When Al on Sn's site next to Al on Sn's site in rutile SnO2 in P42/mnm (charge 0, spin 1, about C1 symmetry, nucleus: Sn with 6 O at 2.02 to 2.26 Å, 4.86 Å from the atom with the most spin) is calculated with PBEsol on HSE06 geometries (remark: not a gapped ground state in this method; the isotropic part lacks core polarization), the a_iso(¹¹⁹Sn) is 77.3 MHz and the axial component b of the tin-119 hyperfine tensor (A∥ = A_iso + 2b) is 1.00 MHz.